{"compound": "reaction SiCl(NH2)2(g) → SiCl(NH2)(g) + NH2(g)", "method": "PBE0-D3(BJ)//ωB97X-D3(BJ)", "remark": "not checked against measurements", "bond strength (BDE, 0 K) [eV]": 2.59}
{"compound": "bare NiSi(010), in the setting Pnma, whose b is the shortest axis", "system": "C atom (bonded to 2 O, and to Si of the surface) of intact adsorbed CO2, coverage 0.89 per nm²", "method": "PBEsol ΔSCF on r2SCAN+rVV10 geometries", "remark": "not checked against measurements; the thin slab distorts; the surface is metastable, as it has a lower form", "C 1s binding energy shift relative to C bonded to 2 O in gas-phase CO2, with the work function of the adsorbate-free surface added [eV]": -6.07}
{"compound": "gas-phase silylation Ru(C2H5)Cp(CO)2 + Si2H6 → Ru(SiH3)Cp(CO)2 + SiH3CH2CH3", "method": "ωB97X-D3(BJ)", "298 K reaction entropy at 1 bar [J/(mol K)]": 9.1, "ZPE correction to ΔH_rxn [kJ/mol]": 3.0}
{"compound": "gas-phase dissociative electron attachment e⁻ + BHMeCl → BMeCl + H⁻", "method": "B2GP-PLYP-D3(BJ)//ωB97X-D3(BJ)", "remark": "not checked against measurements", "thermochemical onset at 0 K [eV]": 3.85}
{"compound": "α-Al2O3", "system": "chromium interstitial (Cr_i), chemical potentials referenced to the elemental phases", "method": "hybrid DFT (HSE06)", "remark": "a lower state may be missing; the guest may have taken a host atom's site; a hybrid suits this metal reservoir poorly; not checked against measurements", "formation energy at the VBM for charge state +4 [eV]": -7.47, "formation energy at the VBM for charge state +3 [eV]": -7.08}
{"compound": "InGaZnO4", "space_group": "P2/m, no. 10", "system": "lithium-magnesium pair (Li_Zn–Mg_Zn), Ga and Zn ordered in rows, charge -1, atom: Li with 5 O at 1.95 to 2.45 Å, part of the defect", "method": "r2SCAN ΔSCF", "remark": "such values missed their lab check, which had only other elements", "Li 1s XPS chemical shift vs. Li on the Zn site (q = -1) [eV]": 0.03, "initial-state Li 1s binding-energy shift with respect to the Li_Zn defect with charge -1 [eV]": 0.03, "Li 1s XPS shift due to final-state effects (referenced to lithium substituting for zinc in the -1 charge state) [eV]": 0.00}
{"compound": "two-atom system of uncharged H and Rb in free space", "system": "lowest state found, referenced to the free atoms", "method": "scalar-relativistic CCSD(T)", "remark": "not checked against measurements; less sure, as one determinant describes the pair poorly", "V(r = 0.7 Å) [eV]": 39.37}
{"compound": "gaseous YHEt2", "system": "name: diethylhydridoyttrium", "method": "ωB97M-V//ωB97X-D3(BJ)", "energy change of the cation on relaxation from the neutral geometry (with rearrangement) [eV]": -0.89}